tetragonal InBi(001)/SiC(100) [F$\bar{4}$3m] interface by r2SCAN+rVV10 with HSE06 band edges (remark: this method failed a lab check: a barrier's change between two metals on one substrate) → electron barrier 0.833 eV, hole barrier 1.39 eV
Re(0001)/anatase-type TiO$_2$(001) interface by r2SCAN+rVV10 with HSE06 band edges → electron barrier 0.226 eV
Fm-3m HfN(100) on I41/amd YVO4(110) by r2SCAN+rVV10 with HSE06 band edges (remark: this method failed a lab check: a barrier's change between two metals on one substrate) → electron barrier 0.346 eV, hole barrier 4.11 eV
Zn on In2AsP(001) by r2SCAN with HSE06 band edges (remark: this method failed a lab check: a barrier's change between two contacts on one III–V crystal; this method failed a lab check: a barrier's change between two nitrides or other such compounds on Si or Ge) → electron barrier -0.0457 eV, hole barrier 0.796 eV
Cu(111) on In2O3(0001) (corundum structure) by r2SCAN+rVV10 with HSE06 band edges → electron barrier -0.296 eV
hexagonal Ti$_2$AlN(0001)/cubic Y$_2$O$_3$(110) interface by r2SCAN+rVV10 with HSE06 band edges (remark: this method failed a lab check: a barrier's change between two metals on one substrate) → electron barrier 1.17 eV, hole barrier 4.51 eV
hexagonal Re(0001)/cubic SrN$_2$O$_6$(111) interface by r2SCAN+rVV10 with HSE06 band edges (remark: this method failed a lab check: a barrier's change between two metals on one substrate) → electron barrier 1.34 eV, hole barrier 4.44 eV
Ga/InAlAs$_2$(001) contact by r2SCAN with HSE06 band edges (remark: this method failed a lab check: a barrier's change between two contacts on one III–V crystal; this method failed a lab check: a barrier's change between two nitrides or other such compounds on Si or Ge) → electron barrier 0.658 eV, hole barrier 0.703 eV
cubic LaMg(110)/cubic ZnS(110) interface by r2SCAN+rVV10 with HSE06 band edges (remark: this method failed a lab check: a barrier's change between two metals on one substrate) → electron barrier 0.975 eV, hole barrier 2.43 eV
rhombohedral Ti$_5$Al$_2$C$_3$(0001)/orthorhombic Bi$_2$S$_3$(100) interface by r2SCAN+rVV10 with HSE06 band edges (remark: this method failed a lab check: a barrier's change between two metals on one substrate) → electron barrier -0.234 eV, hole barrier 1.86 eV
cubic LuIr$_2$(110)/rhombohedral CaCN$_2$(01$\bar{1}$2) interface by r2SCAN+rVV10 with HSE06 band edges (remark: this method failed a lab check: a barrier's change between two metals on one substrate) → electron barrier 2.44 eV, hole barrier 2.41 eV
cubic RuAl(100)/orthorhombic La$_4$O$_4$Se$_3$(100) interface by r2SCAN+rVV10 with HSE06 band edges (remark: this method failed a lab check: a barrier's change between two metals on one substrate) → electron barrier 1.07 eV, hole barrier 1.16 eV
cubic ZrRu(100)/tetragonal BaHBr(001) interface by r2SCAN+rVV10 with HSE06 band edges (remark: this method failed a lab check: a barrier's change between two metals on one substrate) → electron barrier 1.60 eV, hole barrier 2.48 eV
cubic LuS(100)/tetragonal Ga$_2$AsP(001) [zincblende (100)] interface, coincidence cell 2 by r2SCAN+rVV10 with HSE06 band edges (remark: this method failed a lab check: a barrier's change between two metals on one substrate) → electron barrier 0.843 eV, hole barrier 0.917 eV
Ag(111)/BaWO$_4$(101) interface by r2SCAN+rVV10 with HSE06 band edges → electron barrier 2.91 eV
rhombohedral NiS(02$\bar{2}$1)/cubic Ca$_3$SnO(110) interface by r2SCAN+rVV10 with HSE06 band edges (remark: this method failed a lab check: a barrier's change between two metals on one substrate) → electron barrier 0.753 eV, hole barrier -0.512 eV
tetragonal MnIr(110)/orthorhombic Sb$_2$S$_3$(100) interface by r2SCAN+rVV10 with HSE06 band edges (remark: this method failed a lab check: a barrier's change between two metals on one substrate) → electron barrier 1.38 eV, hole barrier 0.402 eV
Im-3m Na(110) on I-42d AgInSe2(110) by r2SCAN+rVV10 with HSE06 band edges (remark: this method failed a lab check: a barrier's change between two metals on one substrate) → electron barrier -0.557 eV, hole barrier 1.44 eV
Fm-3m Al(100) on I4/mcm TlInSe2(100), fit 4 by r2SCAN+rVV10 with HSE06 band edges (remark: this method failed a lab check: a barrier's change between two metals on one substrate) → electron barrier -0.127 eV, hole barrier 1.08 eV
monolayer ZrS2 on Ag(111) by r2SCAN+rVV10 with HSE06 band edges (remark: this method failed a lab check: a barrier's change between two contacts, against spectra) → electron barrier 0.291 eV, hole barrier 1.70 eV
Sc/InAs(100) contact by r2SCAN with HSE06 band edges (remark: this method failed a lab check: a barrier's change between two contacts on one III–V crystal; this method failed a lab check: a barrier's change between two nitrides or other such compounds on Si or Ge) → electron barrier -0.682 eV, hole barrier 0.931 eV
cubic Cu(110)/tetragonal Cu$_2$CdGeTe$_4$(110) interface by r2SCAN+rVV10 with HSE06 band edges (remark: this method failed a lab check: a barrier's change between two metals on one substrate) → electron barrier 0.222 eV, hole barrier 0.303 eV
cubic Mo(110)/tetragonal ZnF$_2$(100) interface, coincidence cell 3 by r2SCAN+rVV10 with HSE06 band edges (remark: this method failed a lab check: a barrier's change between two metals on one substrate) → electron barrier 1.53 eV, hole barrier 4.62 eV
tetragonal TiH$_2$(101)/orthorhombic Ag$_2$O$_3$(010) interface by r2SCAN+rVV10 with HSE06 band edges (remark: this method failed a lab check: a barrier's change between two metals on one substrate) → electron barrier 0.436 eV, hole barrier 1.26 eV